Calculated properties

Calculations on the Mo((CH3)3CN)2(N(CH3)2)2/purge/Al(CH3)3/purge sequence for thermal ALD of Mo on Mo(111) (doses: 10 Pa for 2 s then 100 Pa for 10 s, with 5 s purges) with a mean-field microkinetic model on RPBE//rev-vdW-DF2 (worse than guessing on published processes) (remark: this model missed its lab check; the model has no sink for the precursor's carbon, so any that stays limits growth; no growth of Mo, with solid C favoured; that may be false, as this functional puts deposition too far uphill) yield a net Mo growth per cycle (100 °C) of 0.00 atoms/nm², a net Mo growth per cycle (200 °C) of 0.00 atoms/nm² and a net Mo growth per cycle (300 °C) of 0.00 atoms/nm².

With a mean-field microkinetic model on rev-vdW-DF2 (worse than guessing on published processes), we obtain for MoSi2 growth on Si-terminated h-MoSi2(10-11) by thermal ALD with sequential Mo(CO)6 and SiH2I2 pulses (doses: 10 Pa for 2 s then 100 Pa for 10 s, with 5 s purges) (remark: this model missed its lab check; the model has no sink for the precursor's carbon, so any that stays limits growth; saturation is unsure, as dense layers rebuild the surface; no growth of MoSi2; that may be false, as this functional puts deposition too far uphill) a net Mo growth per cycle (100 °C) of 0.00 atoms/nm², a net Si growth per cycle (100 °C) of 0.00 atoms/nm², a net Mo growth per cycle (200 °C) of 0.00 atoms/nm², a net Si growth per cycle (200 °C) of 0.00 atoms/nm², a net Mo growth per cycle (300 °C) of 0.00 atoms/nm² and a net Si growth per cycle (300 °C) of 0.00 atoms/nm².

With a mean-field microkinetic model on RPBE//rev-vdW-DF2 (worse than guessing on published processes), we obtain for thermal atomic layer deposition of Mo2N from Mo(CO)6 followed by N2H4 on the Mo/N-terminated (001) surface of β-Mo2N (doses: 10 Pa for 2 s then 100 Pa for 10 s, with 5 s purges) (remark: this model missed its lab check; the model lacks some of a nitride's states, so a lack of growth may be false; growth from the precursor alone may be false; the model has no sink for the precursor's carbon, so any that stays limits growth; saturation is unsure, as dense layers rebuild the surface; no growth of Mo2N; that may be false, as this functional puts deposition too far uphill) a net Mo growth per cycle (100 °C) of 0.00 atoms/nm² and a net N growth per cycle (100 °C) of 0.00 atoms/nm².